hexagonal La2O3 (P-3m1), N on O's site next to Si on La's site, charge +3, spin 1/2, on the O site with 4 La at a mean 2.39 Å, about C1 symmetry by hybrid DFT (HSE06) -> sum of La atomic spin populations 0.01 electrons, sum of N atomic spin populations 0.65 electrons, sum of O atomic spin populations 0.34 electrons, sum of Si atomic spin populations 0.01 electrons